Calculated properties

## CuAu-type InGaP2, (112) slab, P-terminated, with InGa beneath, from the bulk band edges
hybrid DFT (HSE06) results
ionization energy: 5.57 eV

## BiCuPtS3 [P212121, No. 19], (001) slab, Cu-terminated, with 2 S beneath, from the bulk band edges
hybrid DFT (HSE06) results
ionization energy: 5.53 eV

## InGaZnO4 [P2/m], Sn migration by the interstitial mechanism, ordered crystalline, charge +2
hybrid DFT (HSE06) results
remark: r2SCAN's barrier changed by -0.48 eV from the smaller supercell to the larger, so it may not be converged in the cell's size; In r2SCAN a form with the displaced host atom further from the guest, or the host further rearranged, lies up to 0.3 eV below the lowest compact form
migration energy (E_m) parallel to [0 1 0]: 1.53 eV

## wurtzite carborundum, C-on-Si antisite (C_Si), optimal growth conditions for forming the defect
r²SCAN with HSE06 band edges results
formation energy (E_F = E_g/2): 3.27 eV

## C8H12CoN2O4S [Pmc21, No. 26], (100) slab, H-terminated, with N beneath, from the bulk band edges
r²SCAN+rVV10 results
electron affinity: 3.58 eV

## V3B4 [Immm, No. 71], (011) slab, V-terminated, with B beneath and, on the other side, V-terminated, with V and B beneath
DFT (r2SCAN) results
avg. surface energy γ_s: 4.27 J/m^2
average isotropic surface stress (positive = tensile): 1.9 N/m

## YAgS2 [Pnma, No. 62], (100) slab, S-terminated, with Y beneath, from the bulk band edges
hybrid DFT (HSE06) results
electron affinity: 3.39 eV

## Pd3B [Pnma, No. 62], dilute Si solute
DFT (r2SCAN) results
remark: it replaces B; with a chemical potential of -0.56 eV for the replaced atom
solution energy E_sol (elemental solute reference): -1.51 eV